Computed values

two-HF cleavage of the Si–C bond of Si(OH)F<sub>2</sub>–CH<sub>2</sub>SiH<sub>3</sub> in aqueous solution, a cluster model of either SiC or SiCO, associative reaction path, 1 M etchant as a preformed complex, 3 added explicit waters / DLPNO-CCSD(T)/CBS//B3LYP-D4 plus ωB97M-V/SMD solvation (remark: this method missed its lab check) / G(reactant complex) − G(separated reactants) at 25 °C 36.5 kJ/mol / G<sub>rel</sub> of the 1st TS (Si–F formation with 4-fold H transfer, 25 °C, separated reactants as reference) 54.4 kJ/mol / ΔG of the first intermediate (adduct) vs. separated reactants at 25 °C 23.7 kJ/mol / ΔG‡ of TS2 (Si–F bond making with H transfer, 25 °C) measured from the separated reactants 58.3 kJ/mol / free energy of intermediate 2 (an adduct) with respect to the isolated reactants at 25 °C 41.5 kJ/mol / Gibbs energy of the third transition state relative to the separated reactants (Si-C breaks and 3 H transfers, 25 °C) 143.4 kJ/mol
clean Si(001)-2×1, band of the Ge-Si stretch of SiH bonded to two Cl and Ge (one mode per cell) at the reacting site after the step SiH2Cl2(g) → SiHCl2* + H* (at the two atoms of one dimer (bare Ge and bare Ge)), 2.4 nm² cell / DFT-PBEsol (remark: not checked against measurements; the product may have lower forms; rough, from few k-points) / in-plane infrared intensity I<sub>x</sub> + I<sub>y</sub> per cell 1.6 km/mol
O vacancy with added NH near the interface of SiO2 on the polar faces of 4H-SiC, depth 0.7 Å in a-SiO<sub>2</sub> from interface 2, on C-face 4H-SiC (000-1) / hybrid DFT (HSE06) (remark: one site in one model; its rebonding leaves an atom further out short of a bond) / net magnetic moment (spin only) in charge state -2 0.00 Bohr magnetons
Rh(acac)(cod) adsorbed on Rh(211) precovered with 7.9 NH per nm², 1.78 nm² cell, acac: acetylacetonate, cod: 1,5-cyclooctadiene / rev-vdW-DF2 (remark: this method missed its lab check on clean surfaces) / E<sub>ads</sub> (negative if bound) -1.34 eV